First-principles data

bronze-phase titanium dioxide, native O interstitial, in the growth regime where the defect forms most readily by r2SCAN with HSE06 band edges → defect formation energy with E_F halfway between the VBM and CBM 2.40 eV